Within DFT (r2SCAN), an O atom (bonded to 2 Ga and 1 Zn; 3.94 Å from the defect) at an O vacancy (charge 0; the missing O was bonded to 2 Ga and 1 Zn; nearest metals Ga at 1.5 Å, Ga at 1.7 Å, Zn at 2.2 Å, Ga at 3.2 Å and Ga at 3.3 Å) in a-Ga-Zn-O (cation ratio Ga:Zn = 2:1) (remark: not checked against measurements; a learned potential made the glass; with the core hole its sign may differ) is found to have an initial-state chemical shift of the O 1s binding energy from its mean in the defect-free film of 0.00 eV and an O 1s binding energy shift in the initial-state approximation, relative to the same atom without the defect of 0.04 eV.
Within DFT (r2SCAN), an O atom (bonded to 1 In, 1 Ga and 1 Zn; 2.79 Å from the defect) at an O vacancy holding one H (charge -1; as H on metal; the missing O was bonded to 2 In and 1 Ga; nearest metals Zn at 1.5 Å, In at 1.9 Å, Zn at 2.1 Å, Zn at 2.6 Å and Ga at 3.0 Å) in amorphous InGaZnO4 cooled from the melt at 270 K/ps (remark: not checked against measurements; a learned potential made the glass; metals trap two of the electrons, and in HSE06 such forms are almost never as stable as charge +1; includes a lasting rearrangement of the glass; without the cell's charged background, about 0.2 eV higher per unit of positive charge; with the core hole its sign may differ) is found to have an initial-state chemical shift of the O 1s binding energy from its mean in the defect-free film of 0.03 eV and an O 1s binding energy shift in the initial-state approximation, relative to the same atom without the defect of 0.41 eV.
Within DFT (r2SCAN), an O atom (bonded to 1 In, 1 Ga and 1 Zn; 2.74 Å from the defect) at an O vacancy (charge +2; the missing O was bonded to 1 In, 2 Ga and 1 Zn; nearest metals Ga at 1.9 Å, Ga at 2.2 Å, Zn at 2.3 Å, In at 2.7 Å and Ga at 3.0 Å) in amorphous In-Ga-Zn oxide (In:Ga:Zn = 2:3:1) (remark: not checked against measurements; a learned potential made the glass; without the cell's charged background, about 0.2 eV higher per unit of positive charge; with the core hole its sign may differ) is found to have an initial-state chemical shift of the O 1s binding energy from its mean in the defect-free film of 0.03 eV and an O 1s binding energy shift in the initial-state approximation, relative to the same atom without the defect of 0.35 eV.
Within DFT (r2SCAN), an O atom (bonded to 2 In, 1 Ga and 1 Zn; 3.92 Å from the defect) at interstitial H (charge -1; as H on metal; nearest metals Zn at 1.7 Å, Zn at 1.7 Å, In at 2.8 Å, Ga at 3.0 Å and Zn at 3.4 Å) in amorphous phase of In-Ga-Zn-O with 1:1:4 cation stoichiometry (remark: not checked against measurements; a learned potential made the glass; usually not the lowest form at this charge; without the cell's charged background, about 0.2 eV higher per unit of positive charge; with the core hole its sign may differ) is found to have an initial-state chemical shift of the O 1s binding energy from its mean in the defect-free film of 0.13 eV and an O 1s binding energy shift in the initial-state approximation, relative to the same atom without the defect of -0.15 eV.
Within DFT (r2SCAN), an O atom (neighbours Zn at 1.97 Å (which has 4 O), In at 2.13 Å (6 O), Zn at 2.13 Å (4 O), In at 2.15 Å (5 O); 2.89 Å from the defect) at an O vacancy (charge +2; the missing O was bonded to 2 Ga and 1 Zn; nearest metals Zn at 2.1 Å, Ga at 2.3 Å, Ga at 2.8 Å, Zn at 3.1 Å and In at 3.1 Å) in amorphous phase of In-Ga-Zn-O with 2:1:2 cation stoichiometry (remark: not checked against measurements; a learned potential made the glass; without the cell's charged background, about 0.2 eV higher per unit of positive charge; with the core hole its sign may differ) is found to have an initial-state chemical shift of the O 1s binding energy from its mean in the defect-free film of -0.34 eV and an O 1s binding energy shift in the initial-state approximation, relative to the same atom without the defect of -0.41 eV.
An O atom (bonded to 3 Zn; 3.96 Å from the defect) at interstitial H (charge -1; as H on metal; nearest metals Ga at 1.6 Å, Zn at 2.0 Å, Zn at 2.8 Å, Zn at 2.9 Å and Zn at 3.1 Å) in a-Ga-Zn-O (cation ratio Ga:Zn = 1:5) was studied in DFT (r2SCAN) (remark: not checked against measurements; a learned potential made the glass; usually not the lowest form at this charge; includes a lasting rearrangement of the glass; without the cell's charged background, about 0.2 eV higher per unit of positive charge; with the core hole its sign may differ), where its initial-state chemical shift of the O 1s binding energy from its mean in the defect-free film equals -1.03 eV and its O 1s binding energy shift in the initial-state approximation, relative to the same atom without the defect equals 0.03 eV.
An O atom (bonded to 4 In; 3.94 Å from the defect) at an O vacancy (charge 0; the missing O was bonded to 1 In and 2 Zn; nearest metals In at 1.7 Å, Zn at 1.7 Å, Zn at 2.6 Å, In at 3.5 Å and In at 3.6 Å) in a-In-Zn-O (cation ratio In:Zn = 5:1) was studied in DFT (r2SCAN) (remark: not checked against measurements; a learned potential made the glass; with the core hole its sign may differ), where its initial-state chemical shift of the O 1s binding energy from its mean in the defect-free film equals -0.22 eV and its O 1s binding energy shift in the initial-state approximation, relative to the same atom without the defect equals -0.17 eV.
An O atom (bonded to 2 In and 2 Ga; 2.95 Å from the defect) at interstitial H (charge -1; as H on metal; nearest metals Zn at 1.7 Å, Ga at 1.9 Å, Ga at 2.5 Å, Ga at 2.8 Å and Zn at 3.1 Å) in amorphous phase of In-Ga-Zn-O with 1:2:1 cation stoichiometry was studied in DFT (r2SCAN) (remark: not checked against measurements; a learned potential made the glass; usually not the lowest form at this charge; includes a lasting rearrangement of the glass; without the cell's charged background, about 0.2 eV higher per unit of positive charge; with the core hole its sign may differ), where its initial-state chemical shift of the O 1s binding energy from its mean in the defect-free film equals 0.00 eV and its O 1s binding energy shift in the initial-state approximation, relative to the same atom without the defect equals 0.00 eV.